Simulation summary

Formula & Symmetry & Method & Result & expt. \\
\hline
MgGeN2 & R-3m, rhombohedral & PBEsol on HSE06 bands + spin-orbit coupling & hole mobility at 300 K (in the basal plane) 98.14 cm²/(V s); hole mobility at 300 K (along c) 18.48 cm²/(V s); hole mobility at 300 K (along the stress) 18.48 cm²/(V s); hole mobility at 300 K (across the stress, on average) 98.14 cm²/(V s) & - \\
ZnBeSe2 & R3m, rhombohedral & PBEsol on HSE06 bands + spin-orbit coupling & hole mobility at 300 K (in the basal plane) 186.5 cm²/(V s); hole mobility at 300 K (along c) 60.31 cm²/(V s); hole mobility at 300 K (in the strained plane, on average) 186.5 cm²/(V s); hole mobility at 300 K (normal to the strained plane) 60.31 cm²/(V s) & - \\
AlInPAs & P3m1, trigonal & PBEsol on HSE06 bands + spin-orbit coupling & hole mobility at 300 K (in the basal plane) 228.8 cm²/(V s); hole mobility at 300 K (along c) 105.3 cm²/(V s); hole mobility at 300 K (in the strained plane, on average) 228.8 cm²/(V s); hole mobility at 300 K (normal to the strained plane) 105.3 cm²/(V s) & - \\
B3N2As & I-4m2, tetragonal & PBEsol on HSE06 bands + spin-orbit coupling & hole mobility at 300 K (in the basal plane) 123.0 cm²/(V s); hole mobility at 300 K (along c) 4.594 cm²/(V s); hole mobility at 300 K (in the strained plane, on average) 123.0 cm²/(V s); hole mobility at 300 K (normal to the strained plane) 4.594 cm²/(V s) & - \\
AlBPSb & P3m1 & PBEsol on HSE06 bands + spin-orbit coupling & hole mobility at 300 K (in the basal plane) 1509 cm²/(V s); hole mobility at 300 K (along c) 441.8 cm²/(V s); hole mobility at 300 K (along the stress) 441.8 cm²/(V s); hole mobility at 300 K (across the stress, on average) 1509 cm²/(V s) & - \\
AlBP2 & P-4m2, tetragonal & PBEsol on HSE06 bands + spin-orbit coupling & hole mobility at 300 K (in the basal plane) 405.5 cm²/(V s); hole mobility at 300 K (in the strained plane, on average) 396.6 cm²/(V s); hole mobility at 300 K (normal to the strained plane) 405.5 cm²/(V s) & - \\
AlSc3N4 & I4/mmm, tetragonal & PBEsol on HSE06 bands + spin-orbit coupling & hole mobility at 300 K (in the basal plane) 224.3 cm²/(V s); hole mobility at 300 K (along c) 117.1 cm²/(V s); hole mobility at 300 K (in the strained plane, on average) 224.3 cm²/(V s); hole mobility at 300 K (normal to the strained plane) 117.1 cm²/(V s) & - \\
Zn2SSe & P-4m2, tetragonal & PBEsol on HSE06 bands + spin-orbit coupling & hole mobility at 300 K (in the basal plane) 77.80 cm²/(V s); hole mobility at 300 K (along c) 55.80 cm²/(V s); hole mobility at 300 K (in the strained plane, on average) 77.80 cm²/(V s); hole mobility at 300 K (normal to the strained plane) 55.80 cm²/(V s) & - \\
wurtzite AlN & P63mc, hexagonal & PBEsol on HSE06 bands + spin-orbit coupling & hole mobility at 300 K (in the basal plane) 26.55 cm²/(V s); hole mobility at 300 K (along c) 154.3 cm²/(V s); hole mobility at 300 K (in the strained plane, on average) 26.55 cm²/(V s); hole mobility at 300 K (normal to the strained plane) 154.3 cm²/(V s) & hole mobility = 14 cm²/(V s) (298 K), hole mobility = 14 cm²/(V s) (wurtzite, 300 K, intrinsic) \\
Zn2STe & P-4m2, tetragonal & PBEsol on HSE06 bands + spin-orbit coupling & hole mobility at 300 K (in the basal plane) 223.8 cm²/(V s); hole mobility at 300 K (along c) 106.1 cm²/(V s); hole mobility at 300 K (in the strained plane, on average) 223.8 cm²/(V s); hole mobility at 300 K (normal to the strained plane) 106.1 cm²/(V s) & - \\
AlScYN3 & P3m1, trigonal & PBEsol on HSE06 bands + spin-orbit coupling & hole mobility at 300 K (in the basal plane) 206.7 cm²/(V s); hole mobility at 300 K (along c) 511.0 cm²/(V s); hole mobility at 300 K (in the strained plane, on average) 206.7 cm²/(V s); hole mobility at 300 K (normal to the strained plane) 511.0 cm²/(V s) & - \\
wurtzite GaN & P63mc, hexagonal & PBEsol on HSE06 bands + spin-orbit coupling & hole mobility at 300 K (in the basal plane) 65.09 cm²/(V s); hole mobility at 300 K (along c) 49.62 cm²/(V s); hole mobility at 300 K (in the strained plane, on average) 65.09 cm²/(V s); hole mobility at 300 K (normal to the strained plane) 49.62 cm²/(V s) & hole mobility = 30 cm²/(V s) (wurtzite), hole mobility = 30 cm²/(V s) (wurtzite, 300 K), hole mobility = 0.001 m²/(V s) (298 K, low field) \\
ZnSiN2 & R3m & PBEsol on HSE06 bands + spin-orbit coupling & hole mobility at 300 K (in the basal plane) 70.45 cm²/(V s); hole mobility at 300 K (along c) 11.68 cm²/(V s); hole mobility at 300 K (in the strained plane, on average) 41.06 cm²/(V s); hole mobility at 300 K (normal to the strained plane) 70.45 cm²/(V s) & - \\
BeZnSeTe & R3m & PBEsol on HSE06 bands + spin-orbit coupling & hole mobility at 300 K (in the basal plane) 316.5 cm²/(V s); hole mobility at 300 K (along c) 94.94 cm²/(V s); hole mobility at 300 K (in the strained plane, on average) 316.5 cm²/(V s); hole mobility at 300 K (normal to the strained plane) 94.94 cm²/(V s) & - \\
2H-SiC & P63mc, hexagonal & PBEsol on HSE06 bands + spin-orbit coupling & hole mobility at 300 K (in the basal plane) 140.9 cm²/(V s); hole mobility at 300 K (along c) 119.8 cm²/(V s); hole mobility at 300 K (in the strained plane, on average) 130.3 cm²/(V s); hole mobility at 300 K (normal to the strained plane) 140.9 cm²/(V s) & SiC (4H, P63mc): hole mobility = 120 cm²/(V s) (in the basal plane, 298 K), hole mobility = 115 cm²/(V s) (along c, 298 K, light doping, 1e14 cm-3); SiC (phase not stated): hole mobility = 40 cm²/(V s) (300 K, drift mobility, purest material) \\